Calculations on the reaction Rh(C2H4)2(acac)* → Rh(C2H4)2* + acac* on Rh(211) precovered with 7.9 NH per nm² (1.78 nm² cell, acac: acetylacetonate) with harmonic transition-state theory on RPBE//rev-vdW-DF2 (remark: may be too fast, as any rise to the separated fragments isn't counted; the reactant is unbound in this method, so this means little) yield a log10(kf/s⁻¹) at 200 °C of -8.2, a log10(kf/s⁻¹) at 300 °C of -4.5 and a log10(kf/s⁻¹) at 400 °C of -1.9.
With harmonic transition-state theory on rev-vdW-DF2, we obtain for the reaction Ir(C2H4)2(acac)* → Ir(CH3C(O)CC(CH3)O)(C2H4)2* + H* on Ir(111) precovered with 5.0 C2H5 per nm² (1.61 nm² cell, acac: acetylacetonate) (remark: this method missed its lab check on clean surfaces' barriers; the barrier may be far too high, as the top wasn't joined to the reactant; no saddle, as the path falls straight to the products; may be too fast, as any rise to the separated fragments isn't counted) a log10(kf/s⁻¹) at 200 °C of -15.1, a log10(kf/s⁻¹) at 300 °C of -10.8 and a log10(kf/s⁻¹) at 400 °C of -7.7.